DFT results

- two-Si-backed N dangling-bond trap near the Si2N2O-on-Si(001) interface, 4.7 Å into the amorphous Si2N2O from interface 2, total charge 0, reaction: N-H + H′2 → N-H′ + HH′: HISS (remark: one path at one site in one model; not checked against measurements) ΔE‡ (forward) 2.96 eV, Ea,rev 2.96 eV, energy change of the reaction (products minus reactants) 0.00 eV
- a Si dangling bond (backed by three Si) near the interface of SiO2 on Si0.75Ge0.25(001) strained to Si, 0.8 Å into the Si0.75Ge0.25 from interface 2, total charge 0, reaction: Si-H + H′2 → Si-H′ + HH′: RPBE (remark: one path at one site in one model; the same calculation in HSE06 missed its lab check) ΔE‡ (forward) 2.36 eV, Ea,rev 2.36 eV, energy change of the reaction (products minus reactants) 0.00 eV
- an O vacancy near the interface of amorphous HfO2 on amorphous InGaZn4O7, 0.2 Å into the amorphous HfO2 from interface 1, total charge 0, reaction: the O vacancy + H2 → 2 H on its cations: RPBE (remark: one path at one site in one model; more than one step, with one saddle converged; not checked against measurements) ΔE‡ (forward) 0.27 eV, Ea,rev 1.50 eV
- unsaturated Si bond (backing atoms Ge, Ge, Si) in the vicinity of the boundary between HfO2/SiO2 and Si0.75Ge0.25(001) constrained to the Si in-plane lattice parameter, 0.6 Å into the Si0.75Ge0.25 from interface 4, the lower (001) face of Si0.75Ge0.25 against SiO2, total charge 0, reaction: Si-H + H′2 → Si-H′ + HH′: RPBE (remark: one path at one site in one model; the same calculation in HSE06 missed its lab check) ΔE‡ (forward) 2.44 eV, Ea,rev 2.43 eV, energy change of the reaction (products minus reactants) 0.00 eV
- oxygen atom at a regular site near the amorphous Al2O3/amorphous InGa3Zn2O8 interface, 2.8 Å into the amorphous InGa3Zn2O8 from interface 2, total charge +1, reaction: O-H → H on another O, sought towards the channel's middle: HSE06 (remark: one path at one site in one model; not checked against measurements) ΔE‡ (forward) 0.37 eV
- a Ge dangling bond (backed by three Ge) near the interface of GeO2 on Ge(001), 1.5 Å into the Ge from interface 2, total charge +1, reaction: Ge-H + H on an anion → bare Ge + H2: HISS (remark: one path at one site in one model; the reactants have a lower arrangement; not checked against measurements) ΔE‡ (forward) 0.96 eV
- an O vacancy near the interface of amorphous HfO2 on amorphous SiO2, 2.7 Å into the amorphous HfO2 from interface 1, total charge 0, reaction: the O vacancy + H2 → 2 H on its cations: RPBE (remark: one path at one site in one model; not checked against measurements) ΔE‡ (forward) 0.19 eV, Ea,rev 2.42 eV, energy change of the reaction (products minus reactants) -2.24 eV
- two-Si-backed N dangling-bond trap near the Si3N4-on-Si(001) interface, 0.1 Å into the Si from interface 2, total charge +1, reaction: N-H → bare N + H in a nearby bond: r2SCAN (remark: one path at one site in one model; a carrier stays in the bands, so the reacting atoms have another charge; not checked against measurements) ΔE‡ (forward) 2.46 eV
- O vacancy in the vicinity of the a-In3GaZn2O8/a-HfO2 interface, 1.4 Å into the amorphous HfO2 from interface 2, total charge +1, reaction: H in the O vacancy → the vacancy + H on a nearby anion: HSE06 (remark: one path at one site in one model; not checked against measurements) ΔE‡ (forward) 1.23 eV, Ea,rev 0.98 eV, energy change of the reaction (products minus reactants) 0.25 eV
- near-interfacial V_O in model 2 of an amorphous SiO2/InGaZnO4 bilayer, both layers amorphous, 3.4 Å into the amorphous InGaZnO4 from interface 2, total charge 0, reaction: the O vacancy + H2 → 2 H on its cations: HSE06 (remark: one path at one site in one model; not checked against measurements) ΔE‡ (forward) 0.56 eV, Ea,rev 0.81 eV, energy change of the reaction (products minus reactants) -0.25 eV
- AsGaIn≡As• centre near the interface of Al2O3 on As-terminated In0.5Ga0.5As(001), 1.3 Å into the In0.5Ga0.5As from interface 1, the upper As-terminated (001) face of In0.5Ga0.5As against Al2O3, total charge 0, reaction: As• + H2O → As-OH + H: r2SCAN (remark: one path at one site in one model; the released atom ends up bonded, not free; an end point may not be fully relaxed; more than one step, with one saddle converged; the path dips below its start; not checked against measurements) ΔE‡ (forward) 1.77 eV
- near-interface Si dangling bond backed by three N, Si3N4 on the polar faces of GaN, 5.1 Å into the amorphous Si3N4 from interface 2, the N face, (000-1), of GaN against Si3N4, total charge 0, reaction: Si• + H2 → Si-H + H: HSE06 (remark: one path at one site in one model; not checked against measurements) ΔE‡ (forward) 0.45 eV, Ea,rev 0.13 eV, energy change of the reaction (products minus reactants) 0.31 eV
- silicon dangling bond with three carbon back bonds near the interface between SiO2 and the polar surfaces of 4H-SiC, 0.8 Å into the 4H-SiC from interface 1, the Si face, (0001), of 4H-SiC against SiO2, total charge 0, reaction: Si• + HF → Si-F + H: r2SCAN (remark: one path at one site in one model; the released atom ends up bonded, not free; more than one step, with one saddle converged; not checked against measurements) ΔE‡ (forward) 1.16 eV, Ea,rev 2.94 eV
- normal Si-Si bond near the interface between Si(001) and SiO2, 0.2 Å into the amorphous SiO2 from interface 2, total charge 0, reaction: Si-Si + H2O → Si-OH + H-Si: r2SCAN (remark: one path at one site in one model; the bonds that change differ from those named; an end point may not be fully relaxed; not checked against measurements) ΔE‡ (forward) 2.25 eV, Ea,rev 1.89 eV, energy change of the reaction (products minus reactants) 0.37 eV
- O vacancy in the vicinity of the a-In3GaZn2O8/a-Al2O3 interface, 5.1 Å into the amorphous Al2O3 from interface 2, total charge +1, reaction: H in the O vacancy → the vacancy + H on a nearby anion: HSE06 (remark: one path at one site in one model; not checked against measurements) ΔE‡ (forward) 2.20 eV, Ea,rev 0.78 eV, energy change of the reaction (products minus reactants) 1.41 eV
- O vacancy in the vicinity of the a-InGa3Zn2O8/a-HfO2 interface, 1.0 Å into the amorphous HfO2 from interface 1, total charge +1, reaction: H in the O vacancy → the vacancy + H on a nearby anion: HISS (remark: one path at one site in one model; not checked against measurements) ΔE‡ (forward) 2.69 eV
- near-interface V_O, amorphous HfO2 on 1L MoS2, 3.1 Å into the amorphous HfO2 from interface 1, total charge +1, reaction: H in the O vacancy → the vacancy + H on a nearby anion: HISS (remark: one path at one site in one model; not checked against measurements) ΔE‡ (forward) 2.65 eV
- oxygen vacancy (V_O) in the vicinity of the β-Ga2O3(-201)/amorphous Al2O3 interface, 0.7 Å into the amorphous Al2O3 from interface 2, total charge 0, reaction: the O vacancy + H2 → 2 H on its cations: RPBE (remark: one path at one site in one model; not checked against measurements) ΔE‡ (forward) 0.30 eV, Ea,rev 1.33 eV, energy change of the reaction (products minus reactants) -1.03 eV
- a regular O atom near the interface of amorphous HfO2 on amorphous In2O3, 5.4 Å into the amorphous HfO2 from interface 1, total charge +1, reaction: O-H → H on another O, sought towards the channel's middle: r2SCAN (remark: one path at one site in one model; not checked against measurements) ΔE‡ (forward) 0.43 eV, Ea,rev 0.78 eV, energy change of the reaction (products minus reactants) -0.35 eV
- oxygen atom at a regular site near the amorphous Al2O3/amorphous InGaZnO4 interface, 5.1 Å into the amorphous Al2O3 from interface 1, total charge +1, reaction: O-H → H on another O, sought towards the channel's middle: HISS (remark: one path at one site in one model; not checked against measurements) ΔE‡ (forward) 0.69 eV, Ea,rev 0.90 eV, energy change of the reaction (products minus reactants) -0.21 eV
- O vacancy in the near-interface region of amorphous Al2O3 on (001)-oriented bixbyite In2O3, 2.5 Å into the bixbyite In2O3 from interface 2, total charge +1, reaction: H in the O vacancy → the vacancy + H on a nearby anion: r2SCAN (remark: one path at one site in one model; not checked against measurements) ΔE‡ (forward) 1.74 eV
- HfO2-on-SiO2 double layer on Si(110), Si dangling bond (backed by three Si, a centre of the Pb family) near the interface, 0.7 Å into the Si from interface 1, the upper (110) face of Si against SiO2, total charge 0, reaction: Si• + H2 → Si-H + H: HISS (remark: one path at one site in one model; an end point may not be fully relaxed; the same calculation in HSE06 missed its lab check) ΔE‡ (forward) 0.98 eV, Ea,rev 0.08 eV, energy change of the reaction (products minus reactants) 0.90 eV
- •As≡Ga3 center near the interface of HfO2 on GaAs(110), 1.2 Å into the GaAs from interface 2, the lower (110) face of GaAs against HfO2, total charge 0, reaction: As• + H2 → As-H + H: r2SCAN (remark: one path at one site in one model; the released atom ends up bonded, not free; not checked against measurements) ΔE‡ (forward) 0.75 eV, Ea,rev 0.79 eV, energy change of the reaction (products minus reactants) -0.04 eV
- As_2O≡Ga• centre near the interface of Al2O3 on Ga-terminated GaAs(001), 0.8 Å into the GaAs from interface 1, the upper cation-terminated (001) face of GaAs against Al2O3, total charge 0, reaction: Ga-H + HF → Ga-F + H2: r2SCAN+rVV10 (remark: one path at one site in one model; the start is hardly a minimum; not checked against measurements) ΔE‡ (forward) 0.01 eV